| crystal | space group | system | method | remark | result |
|---|---|---|---|---|---|
| monoclinic InAsTe3 | #11 | orbitals: As In Te | r2SCAN+rVV10 | - | calculated minimum vertical gap of the isolated monolayer minus its band gap 0.04 eV; single-layer E_vac − E_VBM (E_vac − E_F for a metal) 5.31 eV; vacuum level difference across the freestanding monolayer 0.00 eV; calculated band gap shift of the free-standing single layer relative to the bulk 0.14 eV; isolated-layer net areal moment density m/A 0 μB per nm² |
| (11-20)-oriented trigonal BaSrCa2Si2O8 surface | #147 | - | r2SCAN meta-GGA | - | surface energy 0.92 J/m2 |
| cubic Nb3Fe20B6 | #225 | - | r2SCAN meta-GGA | - | shear elastic modulus 92 GPa; Young modulus 241 GPa |
| (110)-oriented monoclinic InTeS surface | #14 | - | r2SCAN+rVV10 | - | surface energy 0.45 J/m2 |
| (211)-oriented cubic Sc2Ni6B surface | #225 | - | r2SCAN meta-GGA | - | work function 4.25 eV |
| Cr2Se3 | P-31c | (2-1-11) surface | r2SCAN meta-GGA | - | surface energy 0.75 J/m2 |
| rhombohedral Cs6Na2MnW6O24·12H2O | #166 | - | r2SCAN+U+rVV10 | the magnetic order is undecided | net spin moment 0.04 μB per atom |
| hexagonal NiSn | #194 | - | the RPA on the bulk modulus (on r2SCAN's orbitals) | - | bulk modulus in the random-phase approximation 122 GPa |
| hexagonal ZrRh3Ge2 | #194 | - | r2SCAN meta-GGA | - | shear elastic modulus 76 GPa; Young modulus 203 GPa |
| trigonal Bi2O3 (bismuth trioxide) | #164 | - | derived from AFQMC on cohesion (with the RPA's size correction) | - | correlation energy contribution to cohesion 2.89 eV atom⁻¹ |
| triclinic Ba2MoO5 | #1 | - | G0W0 with spin-orbit coupling | - | calculated bandgap energy 5.09 eV |
| monoclinic FeCo3B4 | #6 | - | r2SCAN meta-GGA | - | density ρ 7.46 g/cm3; signed distance to the hull of all other phases (positive above) 26 meV/atom; cohesive energy of the solid 5.68 eV atom⁻¹; Fermi-level density of states 0.28 per eV per atom |
| orthorhombic Sr2AsF | #59 | - | r2SCAN meta-GGA | - | shear elastic modulus 25 GPa; Young modulus 63 GPa |
| Zr3TiO | Pm-3m | - | r2SCAN meta-GGA | - | shear elastic modulus 75 GPa; Young modulus 190 GPa |
| CaB2C6 | Fmm2 | - | r2SCAN, at 300 K with vibrations | - | vibrationally corrected r²SCAN volume at room temperature 11.53 Å³/atom |
| tetragonal CuMgInTe3 | #122 | - | r2SCAN+rVV10 | - | density ρ 5.22 g/cm3; signed distance to the hull of all other phases (positive above) 17 meV/atom; cohesive energy of the solid 3.22 eV atom⁻¹ |
| Hf4CN3 | P63/mmc | - | r2SCAN meta-GGA | - | net spin moment 0.00 μB per atom |
| cubic Ca6SnO8 | #225 | spin-restricted | r2SCAN+rVV10 | - | atomic volume 14.2 Å³/atom |
| BaCa2P2 | P-3m1 | - | r2SCAN meta-GGA | - | atomic volume 30.9 Å³/atom |
| tetragonal LuNi2Ge3 | #139 | double counting: fixed, bands: pbesol, kelvin: 600 | PBEsol+DMFT at 600 K with a fixed double counting, paramagnetic | - | energy gap from paramagnetic DMFT 0.0 eV; DMFT mass enhancement 1.20; DMFT Sommerfeld coefficient per mole of formula units 7.9 mJ/(mol K²); largest long-time local moment (z component, paramagnetic DMFT) 0.10 Bohr magnetons; largest instantaneous local magnetic moment along one axis from DMFT 1.00 Bohr magnetons |
| CaMg2Ni9 | R-3m | - | r2SCAN+DMFT at 600 K with a fixed double counting | - | percentage of magnetic-ion-derived states at the poorer edge of the DMFT gap E_g, reported as 0 if E_g is zero or set by a wide band 0.00 % |
| NiVO4 | C2/c | - | r2SCAN meta-GGA | - | compression modulus 98 GPa |
| Mg5TeSe4 | I-4m2 | - | HSEsol | the crystal is unstable | reaction energy ΔE_rxn for decomposition releasing Se(s) 2.785 eV per Se atom |
| (111)-oriented cubic Li2MgSi surface | #215 | - | r2SCAN meta-GGA | may be polar | surface energy 0.76 J/m2 |